First-principles data

When an Al_Si center in β-trisilicon tetranitride (defect charge of -1) is calculated with r²SCAN, the Bader partial charge q on one nitrogen atom lying 3.4 Å from the defect center is -2.31 e.